Simulation summary

| Crystal | System | Theory | Distance from the Fe atom to its nearest neighbour, Si (charge +2) [Å] | Distance from the Fe atom to its nearest neighbour, Si (charge +1) [Å] | Distance from the Fe atom to its nearest neighbour, Si (charge 0) [Å] |
|---|---|---|---|---|---|
| zinc-blende GeSi | Fe_i center | DD-RSH-CAM | 2.50 | 2.44 | 2.43 |